Computed values

tetragonal Sr3CaAg4 [P4/mmm], substitutional cadmium impurity at the silver site, 1 in 16 by r²SCAN → substitution energy -0.13 eV
rhombohedral Sc3Rh4Ga [R-3m], substitutional aluminum impurity at the gallium site, 1 in 4 by MACE-MPA-0 (machine-learned potential) → substitution energy -0.44 eV
SnSb4Te7 [P-3m1], Pb substituting for Sb (site 1 of 2), 1 in 12 by vdW-DF-cx (remark: doubtful: it includes the strain energy of another functional's geometry) → substitution energy -0.43 eV
Ag5Se4 [I4/m], Sb substituting for Ag (6-fold site), 1 in 15 by optPBE-vdW (remark: doubtful: it includes the strain energy of another functional's geometry) → substitution energy -0.71 eV
rhombohedral MgSc4ZnO8 [R3m], substitutional indium impurity at the zinc site, 1 in 4 by r2SCAN+rVV10 → substitution energy 1.65 eV
wolframite-type scandium niobate [P2/c], substitutional lanthanum impurity at the scandium site, 1 in 4 by SOGGA11 (remark: doubtful: the cell isn't fully relaxed) → substitution energy 0.23 eV
tetragonal Ga3Al3N4P2 [P-4m2], substitutional germanium impurity at the phosphorus site, 1 in 8 by PBEsol → substitution energy 1.33 eV
Mo4NiCuAl10 [Pmmm], Zn substituting for Al (next to 6 Al, 2 Cu and 4 Mo), 1 in 20 by r2SCAN+rVV10 (remark: doubtful: it includes the strain energy of another functional's geometry) → substitution energy 0.67 eV